First-principles data

| compound | space group | functional | remark | result |
|---|---|---|---|---|
| calcium lanthanum fluoride (CaLaF₅) | C2/c | r²SCAN | - | mean atomic volume 14.1 Å^3/atom |
| Ca-Cu-Ga compound CaCuGa₆ | P4/mmm | r²SCAN | metallic, and in good metals electrons carry most of the heat | K/μ 2.66; vl 4.26 km s⁻¹; transverse wave speed cT 2.13 km s⁻¹; mean sound velocity vm 2.39 km s⁻¹; ΘD 270 K; minimum lattice contribution to the thermal conductivity 0.68 W m⁻¹ K⁻¹ |